At the PET-OMAD-S (machine-learned potential) level, La2YCd (P4/mmm) shows an elastic modulus C44 of 19.66 GPa, a ν (Hill average) of 0.305, an aggregate compressional wave velocity VP of 3.035 km s⁻¹, a polycrystalline shear wave velocity of 1.608 km s⁻¹ and a Debye temperature from elastic constants of 173.7 K.
According to GGA-PBEsol, Zn3NF3 (Pm-3m) has an elastic modulus C44 of 53.84 GPa, a ν (Hill average) of 0.323, an aggregate compressional wave velocity VP of 6.101 km s⁻¹, a polycrystalline shear wave velocity of 3.119 km s⁻¹ and a Debye temperature from elastic constants of 468.4 K.
At the MACE-MPA-0 (machine-learned potential) level, Cd7S5SeTe (R3m) shows an elastic modulus C44 of 26.32 GPa, a ν (Hill average) of 0.326, an aggregate compressional wave velocity VP of 3.914 km s⁻¹, a polycrystalline shear wave velocity of 1.991 km s⁻¹ and a Debye temperature from elastic constants of 235.9 K.
According to PET-MAD-S 1.6 (machine-learned potential), trigonal GaIn5Sb6 (No. 157) has an elastic modulus C44 of 17.58 GPa, a ν (Hill average) of 0.287, an empirical Vickers hardness estimate of 3.274 GPa, an aggregate compressional wave velocity VP of 3.596 km s⁻¹, a polycrystalline shear wave velocity of 1.966 km s⁻¹ and a Debye temperature from elastic constants of 201.7 K.